Computed values

crystal; case; functional; remark; electron capture cross-section σn at room temperature via direct multiphonon emission, defect charge q = 0 before capture [cm²]; electron capture cross-section σn at 150 K via direct multiphonon emission, defect charge q = 0 before capture [cm²]; electron capture cross-section σn at 450 K via direct multiphonon emission, defect charge q = 0 before capture [cm²]; electron trapping coefficient at room temperature via direct multiphonon emission, trap charge state 0 prior to capture [cm³/s]; Ea of the electron capture cross section around 300 K, defect initially in charge state 0 [eV]
hexagonal gallium nitride; indium on the gallium site next to hydrogen at an interstitial site (In_Ga–H_i), net magnetization 1 μB (q = 0), 0 μB (q = -1), metastable geometry for q = 0; HSE06 + one-dimensional multiphonon theory; "one charge is never the lowest (negative U); the pair isn't bound at some charges; such values missed their lab check badly, and real capture can be far faster"; 2.9e-14; 3.5e-14; 2.6e-14; 7.6e-07; -0.01